First-principles data

Compound & Symmetry & System & Method & Distance from the Cu atom to its nearest neighbour, Si (charge +1) [Å] & Displacement of the Cu atom from the lattice site (charge +1) [Å] & Distance from the Cu atom to its nearest neighbour, Si (charge 0) [Å] & Displacement of the Cu atom from the lattice site (charge 0) [Å] \\
\hline
zinc-blende GeSi & F-43m & Cu on Ge's site & DD-RSH-CAM & 2.31 & 0.12 & 2.28 & 0.07 \\